Simulation summary

[HSE06-D3(BJ)//r²SCAN+rVV10] OH-terminated amorphous Al2O3 (7.2 OH nm⁻²), reaction CHO2* + H* → H2 + CO2* at a full inhibitor layer of HCOOH (bound by HCOOH + OH* → CHO2* + H2O; 4.5 per nm²), 1.11 nm² cell (remark: r2SCAN+rVV10 missed its lab check on layers' densities and losses; one patch of a glass that a learned potential made; the slab has a lower form): largest barrier from a minimum on the path itself = 2.27 eV
[r²SCAN+rVV10] bare ruthenium(0001), reaction C3H8ClSi* + H2O → SiMe3Cl + OH* at a full inhibitor layer of chlorotrimethylsilane (bound by SiMe3Cl → SiC3H8Cl* + ½ H2; 1.9 per nm²), 1.57 nm² cell (remark: this method missed its lab check on layers' densities and losses; a barrierless path may exist; other bonds change too; some of the layer's molecules broke further as it was packed; the reference surface relaxed to a lower form; the surface rearranged as it relaxed): largest barrier from a minimum on the path itself = 0.69 eV
[optB88-vdW//r²SCAN+rVV10] bare tungsten(110), reaction PC4H11O3* → PC4H10O2* + HO* at a full inhibitor layer of butylphosphonic acid (bound by BuPO3H2 → PC4H10O3* + ½ H2; 5.4 per nm²), 1.48 nm² cell (remark: r2SCAN+rVV10 missed its lab check on layers' densities and losses; an unconfirmed saddle; other bonds change too): largest barrier from a minimum on the path itself = 0.77 eV
[r²SCAN+rVV10] bare copper(111), reaction C4H9S* + NH3 → BuSH + NH2* at a full inhibitor layer of butanethiol (bound by BuSH → C4H9S* + ½ H2; 6.1 per nm²), 1.48 nm² cell (remark: this method missed its lab check on layers' densities and losses; a higher saddle may lie on the way; other bonds change too): largest barrier from a minimum on the path itself = 1.22 eV